First-principles data

Within r2SCAN+rVV10, orthorhombic SrNbO₃(101)/orthorhombic AgCuS(010) is found to have a shortest nearest-neighbor distance across the interface of 2.76 angstrom and an interface dipole of -2.61 eV.

CoAl deposited on BAs(110) was studied in DFT (r2SCAN), where its interfacial energy equals 1.75 J m⁻².